Simulation summary

crystal & symmetry & method & result \\
\hline
Rb2W4O13 & P6 & r2SCAN & minimum principal piezoelectric strain coefficient for a field along the polar axis -17.0 pC/N; largest squared coupling factor of the thickness-shear mode 21.3 %; max. clamped-film piezoelectric constant e31,f 2.60 C/m²; maximum energy harvesting figure of merit e$_{31}$,f²/ε 24.1 GPa \\
Ta2MoH2 & I-4m2 & r2SCAN & highest zone-centre vibrational wavenumber excluding the longitudinal-optical (LO) shift 1497 1/cm; min. optical phonon freq. 138 1/cm; frequency of H vibrating in phase with its periodic images 1283 1/cm \\
AlCaLiF$_6$ & #163 & r²SCAN+rVV10 & formation enthalpy -3.90 eV per atom \\
PtPaP & #156 & r2SCAN & cell volume per atom 19.1 A^3/atom \\
BeZnSe$_2$ & #122 & a calculation of effective masses (r²SCAN on HSE06's structure, without spin-orbit coupling) & r2SCAN-calculated average m$_h$* 0.66 m_0; m*$_{DOS}$,e 0.21 m_0; effective electron mass m$_n$* in the direction of lowest mass 0.21 m_0; electron effective mass in the heaviest direction 0.25 m_0; energy of the next band above the CBM at the same k-point, relative to the CBM 0.09 eV; hole DOS mass 1.29 m_0 \\
alpha-hexacelsian (Al$_2$BaSi$_2$O$_8$) & - & r2SCAN & magnetic moment 0.00 Bohr magnetons per atom \\
B$_2$SeS & #186 & r²SCAN+rVV10 & D$_{calc}$ 3.66 g cm⁻³; ΔE vs. competing phases 32 meV per atom; cohesive energy (E$_{coh}$) 4.92 eV per atom \\
BS & P-3m1 & r²SCAN+rVV10 & D$_{calc}$ 2.56 g cm⁻³; ΔE vs. competing phases -44 meV per atom; cohesive energy (E$_{coh}$) 5.17 eV per atom \\
HgB2Te4 & I-4 & r2SCAN & D$_{calc}$ 6.64 g cm⁻³; ΔE vs. competing phases 205 meV per atom; cohesive energy (E$_{coh}$) 2.98 eV per atom \\
TcMoZr$_2$ & #225 & isotropic Eliashberg theory in r²SCAN & isotropic Migdal–Eliashberg critical temperature 6.5 K \\
YB$_2$C$_2$ & #127 & r2SCAN & square root of the Fermi-surface average of v_F² 7.59 10⁵ m/s; intermediate-to-minimum plasma frequency ratio 1.0 \\
TiBaS$_3$ & #186 & r²SCAN+rVV10, averaged at 300 K & mean hole effective mass m$_h$* 0.72 m_0 \\
LaRuN2 & P4/mmm & r2SCAN & ΔE vs. competing phases -18 meV per atom \\
In$_4$S$_3$ & #58 & G0W0@r²SCAN (with r²SCAN's spin-orbit coupling added) & theoretical smallest direct gap from G0W0 with spin-orbit coupling 1.34 eV; theoretical energy difference between the lowest direct and fundamental quasiparticle gaps (G₀W₀ including spin–orbit coupling) 0.00 eV \\
Li3VS4 & I-42m & r2SCAN & formation enthalpy -1.24 eV per atom \\
YCaB$_4$C$_4$ & #83 & PBEsol & formation enthalpy -0.43 eV per atom \\